First-principles data

| Compound | Symmetry | Case | Functional | Result |
|---|---|---|---|---|
| Ga₄PAsSb₂ | Amm2, no. 38 | at 1 GPa | hybrid DFT (HSE06) | longest center-to-vertex distance in the Ga coordination polyhedron 2.611 angstrom; (V − V0)/V0 -1.488 % |
| AlGa₃Te₃Se | Cm, no. 8 | -0.5% biaxial strain in the (001) plane | HSE06+D3 | longest center-to-vertex distance in the Ga coordination polyhedron 2.641 angstrom; lattice strain Δd/d0 of the (001) planes 0.332 % |
| Ga4SbAs3 | Cm | -1.5% uniaxial strain along [001] | DFT (r2SCAN) | longest center-to-vertex distance in the Ga coordination polyhedron 2.610 angstrom; avg. transverse strain εT 0.318 % |
| Ga₄AlInN₆ | Cmmm, no. 65 | -0.8% uniaxial strain along [001] | hybrid DFT (HSE06) | longest center-to-vertex distance in the Ga coordination polyhedron 2.167 angstrom; avg. transverse strain εT 0.262 % |
| Y3ScGa2Se6 | Cm | +0.8% biaxial strain in the (100) plane | DFT (r2SCAN) | longest center-to-vertex distance in the Ga coordination polyhedron 3.422 angstrom; lattice strain Δd/d0 of the (100) planes -0.494 % |
| Au2GaPb2 | Cmc21 | - | DFT (r2SCAN) | longest center-to-vertex distance in the Ga coordination polyhedron 3.351 angstrom |
| Mg3GaSn4 | Pmmm | -1% biaxial strain in the (001) plane | DFT (r2SCAN) | longest center-to-vertex distance in the Ga coordination polyhedron 3.246 angstrom |
| InGa3Al2As2Sb4 | P1 | +2% uniaxial strain along [010] | hybrid DFT (HSE06) | longest center-to-vertex distance in the Ga coordination polyhedron 2.706 angstrom; avg. transverse strain εT -0.591 % |